DD-r2SCAN predicts that a vacancy on the O sublattice next to P replacing Si in alpha-quartz silicon dioxide (space group P3221) (total magnetic moment 0 μB for q = +3 and 1 μB for q = +2, metastable configuration at q = +2) (remark: it has rearranged away from the named sites; the pair isn't bound at some charges; an unsure charge correction; other motions may carry the capture; the carrier changes its orbital on the way; such barriers missed their lab check, and real ones can be far lower) has a Marcus capture barrier (electron capture at charge +3) of 1.16 eV. r2SCAN+rVV10 gives the etch step HF(g) → F (on 1 In) + H (on 1 O) (HF splitting its H-F bond, starting over In and O) on bixbyite In2O3(111) after fluorination to 3.4 bridging F atoms per nm² (1.78 nm² surface cell) a zero-point correction to the adsorption energy before reaction of 0.06 eV and a zero-point correction to the reaction energy (from the separated reactants to the product) of 0.11 eV.